Calculated properties

When tetragonal CaLaH5 (space group I41md) is calculated with r²SCAN, the energy above hull is 24 meV/atom, the cohesive energy is 3.19 eV/atom and the density is 3.67 g/cm³.
We ran HSE06 on monoclinic Li2Cd5O5 (space group C2/m) and found that its computed band gap is 0.00 eV.
When hexagonal Tm6CoBi2 (space group P-62m) is calculated with r2SCAN+rVV10, the states at the Fermi level is 0.47 per eV per atom.
We ran r2SCAN+rVV10 on monoclinic Bi4SnS7 (space group P21/m) and found that its mean Bader basin volume (Bi) is 22.9 Å³, its mean Bader basin volume (Sn) is 22.5 Å³ and its mean Bader basin volume (S) is 27.2 Å³.
When monoclinic Nb2Pd8In (space group C2/m) is calculated with r²SCAN, the volume is 15.8 Å³ per atom.
We ran r²SCAN on tetragonal FeCuGe (space group P4/nmm) and found that its mean Bader basin volume (Fe) is 11.2 Å³, its mean Bader basin volume (Cu) is 12.5 Å³ and its mean Bader basin volume (Ge) is 16.3 Å³.
When monoclinic KAsBr4 (space group C2/c) is calculated with r2SCAN+rVV10, the distance to the next valence band is 0.24 eV.
When orthorhombic Y2NiRhGa4 (space group Amm2) is calculated with r²SCAN (remark: metallic, and in good metals electrons carry most of the heat), the bulk over shear modulus is 2.30, the longitudinal sound speed is 4.70 km/s, the transverse sound speed is 2.47 km/s, the mean sound speed is 2.76 km/s, the Debye temperature is 316 K and the minimum lattice thermal conductivity is 0.79 W/(m K).